Calculated properties

## dissociation of adsorbed Al(CH<sub>3</sub>)F into adsorbed Al(CH<sub>3</sub>) and F on the Al/Rh-terminated RhAl(110) surface
r²SCAN+rVV10//rev-vdW-DF2 results
remark: the same calculation in rev-vdW-DF2 missed its lab check
activation energy from the adsorbed reactant: 0.88 eV